Formula & System & Functional & Remark & Transition level above valence band of amorphous Si3N4 (-1/-2) [eV] \\
\hline
an N vacancy near the interface of SiO2 on Si3N4 (model 2) & 2.2 Å into the amorphous Si3N4 from interface 2, at a site bonded to 3 Si & r2SCAN & one site in one model; one charge is only metastable; the glass itself may hold the carrier; the same calculation in HSE06 missed its lab check & 3.77 \\